First-principles data

| crystal | system | functional | remark | result |
|---|---|---|---|---|
| amorphous GaZnO_x (Ga/Zn = 5/1) | Ga atom (with a share of the trapped electrons; neighbours O at 1.86, 1.90 and 1.91 Å; nearest metal Ga at 2.61 Å; 3.68 Å from the defect) at interstitial H (charge -1; as a hydroxyl; nearest metals Ga at 2.4 Å, Ga at 2.6 Å, Zn at 2.7 Å, Ga at 3.0 Å and Ga at 3.2 Å) | DFT (r2SCAN) | such values missed their lab check; a learned potential made the glass; metals trap two of the electrons; includes a lasting rearrangement of the glass | ⁷¹Ga C_Q -24.1 MHz; asymmetry parameter of the nuclear quadrupole interaction 0.38 |
| amorphous InGaO_x (In/Ga = 1/5) | Ga atom (neighbours O at 1.83, 1.90, 2.12 and 2.24 Å; H at 1.58 Å; nearest metal Ga at 2.88 Å; 1.58 Å from the defect) at an O vacancy holding two H (charge +2; as one H on metal and a hydroxyl; the missing O was bonded to 3 Ga; nearest metals Ga at 1.9 Å, Ga at 2.2 Å, Ga at 2.3 Å, In at 3.5 Å and Ga at 3.7 Å) | HSE06 on r2SCAN geometries | such values missed their lab check; a learned potential made the glass | ⁷¹Ga C_Q 33.2 MHz; asymmetry parameter of the nuclear quadrupole interaction 0.22 |
| amorphous InGaO_x (In/Ga = 1/2) | Ga atom (bonded to 6 O at 1.88 to 2.20 Å), quenched structure 7, no defects | r2SCAN with semicore states | such values missed their lab check; a learned potential made the glass | ⁷¹Ga C_Q 15.2 MHz |